transition-state theory on rev-vdW-DF2//r2SCAN+rVV10 predicts that the reaction O-[C3H9Si]* + Ru(EtCp)2 → O-Ru(EtCp)* + [C3H9Si]EtCp (Ru(EtCp)2 = bis(ethylcyclopentadienyl)ruthenium) at a full inhibitor layer of (dimethylamino)trimethylsilane (bound by SiMe3(NMe2) + H* → SiC3H9* + C2H7N; 2.8 per nm²) on Cu2O(100) with 5.6 bridging OH/nm² (model of native copper oxide) (surface cell area 1.43 nm², p = 10 Pa) (remark: not checked against measurements; from a constrained structure, not a true saddle; the final products' energy is unknown; with estimated vibrations) has a log10 of the net rate per site in s⁻¹, ignoring competing reactions (150 °C) of -61.4, a log10 of the net rate per site in s⁻¹, ignoring competing reactions (250 °C) of -49.7 and a log10 of the net rate per site in s⁻¹, ignoring competing reactions (350 °C) of -41.8.
transition-state theory on r2SCAN+rVV10 gives the reaction Mo(NtBu)2(NMe2)2 → Mo(NtBu)(NMe2)2* + NtBu* (Mo(NtBu)2(NMe2)2 = bis(tert-butylimido)bis(dimethylamido)molybdenum) at a full inhibitor layer of ethanol (bound by EtOH → C2H5O* + ½ H2; 6.7 per nm²), less one molecule per cell, on bare W(110) (1.48 nm² cell, gas at 10 Pa) (remark: not checked against measurements; from a constrained structure, not a true saddle; its electronic state is in doubt; the final products' energy is unknown; the reference layer relaxed to a lower form; with estimated vibrations) a log10 of the net rate per site in s⁻¹, ignoring competing reactions (150 °C) of -67.5, a log10 of the net rate per site in s⁻¹, ignoring competing reactions (250 °C) of -55.9 and a log10 of the net rate per site in s⁻¹, ignoring competing reactions (350 °C) of -48.0.
transition-state theory on r2SCAN+rVV10 predicts that the reaction [C4H9O3P]H* + Hf(NEtMe)4 → [C4H9O3P]Hf(NEtMe)3* + HNEtMe (Hf(NEtMe)4 = tetrakis(ethylmethylamido)hafnium) at a full inhibitor layer of butylphosphonic acid (bound by BuPO3H2 + OH* → PC4H10O3* + H2O; 3.4 per nm²), less one molecule per cell, on amorphous SiO2 film surface with an areal OH density of 4.1/nm² (surface cell area 1.45 nm², p = 10 Pa) (remark: not checked against measurements; a chelated product may be lower; an upper limit; one patch of a glass that a learned potential made; the slab has a lower form; with estimated vibrations) has a log10 of the net rate per site in s⁻¹, ignoring competing reactions (150 °C) of 4.1, a log10 of the net rate per site in s⁻¹, ignoring competing reactions (250 °C) of 4.1 and a log10 of the net rate per site in s⁻¹, ignoring competing reactions (350 °C) of 4.0.
transition-state theory on rev-vdW-DF2//r2SCAN+rVV10 gives the reaction Ru(EtCp)2 → C14H17Ru* + H* (by C-H scission; Ru(EtCp)2 = bis(ethylcyclopentadienyl)ruthenium) at a full inhibitor layer of trimethoxy(propyl)silane (bound by Si(nPr)(OMe)3 → SiC6H15O3* + ½ H2; 1.9 per nm²), less one molecule per cell, on bare Ru(0001) (1.57 nm² cell, gas at 10 Pa) (remark: not checked against measurements; assumes that the H is carried off; with estimated vibrations) a log10 of the net rate per site in s⁻¹, ignoring competing reactions (150 °C) of 4.2, a log10 of the net rate per site in s⁻¹, ignoring competing reactions (250 °C) of 4.1 and a log10 of the net rate per site in s⁻¹, ignoring competing reactions (350 °C) of 4.1.